Simulation summary

formula & symmetry & method & energy relative to the ordered Fmm2 structure [meV/atom] \\
\hline
Ag$_3$ZrSe$_4$ & Amm2, no. 38 & PET-OMat-S (machine-learned potential) & 27.74 \\